A neutral copper antisite on the aluminum site (site 5 of 6) in Pt3CuAl6 (space group No. 156) (calculated in a cell of 40 atoms) was studied in PBEsol, where its electronic DOS in a window of about ±0.4 eV centered on the Fermi energy equals 0.209 states/eV per atom.
A silicon atom occupying an arsenic lattice site in Al4N2PAs (space group No. 156) (1 out of 4) was studied in rev-vdW-DF2, where its electronic DOS in a window of about ±0.4 eV centered on the Fermi energy equals 0.083 states/eV per atom.
Within LDA, Ti3Mn4Cr (space group No. 229) (remark: doubtful: it includes the strain energy of another functional's geometry) is found to have a formation enthalpy of -0.25 eV per atom.
MgZn3SSe3 (010) (space group No. 8) (t_film = 10.0 Å) was studied in HSE06, where its surface energy γ equals 0.38 J/m2.
A sulfur atom occupying an oxygen lattice site in ZnAl2O4 spinel (1 out of 16) was studied in PBEsol, where its energy of substitution equals 4.61 eV.
Within r2SCAN+rVV10, a sheet of WReS4 (space group Pmmn) (2 layers) is found to have an average nearest-neighbor distance ⟨dNN⟩ of 2.384 Å, a vertical distance between the top and bottom atoms of 9.434 Å and a mean interlayer d-spacing of 6.201 Å.
Sn4PbHgSe6 (space group C2/m) was studied in PBEsol, where its average volume per atom equals 26.1 Å3/atom.
Within PBEsol, a neutral O interstitial in BaCuO2 (space group P3121) (36-atom cell, from the pure elements) is found to have a formation energy E_f of -1.48 eV.